Computed values

α-cristobalite SiO2(101) with 4.9 single silanols per nm², Ge atom (in C6H18Cl2GeSbSi2; bonded to 2 Cl and Sb, and to O of the surface) of the adsorbed product of the step O-GeCl3* + Sb(SiMe3)3 → O-GeCl2(Sb(SiMe3)2)* + SiMe3Cl (earlier: GeCl4 binds at O-H and loses Cl as HCl), coverage 0.61 per nm² by r²SCAN on r²SCAN+rVV10 geometries (remark: the product may have lower forms; less sure, as electrons probably drifted into a level that the hole pulls down) → Bader charge of Ge with the core hole (hole charge included) 1.48 e, Bader electrons gained by the adsorbate upon core-hole creation (overestimates the charge transfer) 0.17
a-In-Ga-O (cation ratio In:Ga = 1:2), O atom (bonded to 1 In and 2 Ga at 1.86 to 2.21 Å), melt-quench model no. 7, without defects by LAK on r²SCAN geometries (remark: such values missed their lab check; a learned potential made the glass) → ¹⁷O quadrupolar coupling constant C_Q 3.77 MHz
hafnium zirconate [Pc], Al atom occupying a Zr lattice site paired with an Al atom occupying a Zr lattice site (Al$_\text{Zr}$–Al$_\text{Zr}$), polar orthorhombic phase, Hf and Zr in alternate (001) planes, charge -1, spin 1/2, about C1 symmetry, nucleus: Al with 6 O at 1.87 to 2.04 Å, part of the defect, 1.87 Å from the atom with the most spin by r²SCAN on HSE06 geometries (remark: this charge is never the stable one) → ²⁷Al nuclear quadrupole coupling constant (NQCC) -5.41 MHz, integrated spin magnetization in the atom's Voronoi volume -0.009 electrons
rocksalt zirconium(III) nitride, Zr-vacancy-assisted migration of Zr-site Ge, path: the lowest for long-range travel by r²SCAN (remark: a rival form or path lies close; not checked against measurements) → lowest eigenvalue of the saddle-point elastic dipole tensor relative to the orientation-averaged ground state (positive for lattice expansion) 3.3 eV, intermediate principal component of the activation elastic dipole, saddle point minus orientation-averaged ground state (positive if it expands the crystal) 8.2 eV, largest eigenvalue of ΔP$_{ij}$ = P$_{ij}$(saddle) − ⟨P$_{ij}$(ground state)⟩ averaged over orientations (positive for lattice expansion) 22.9 eV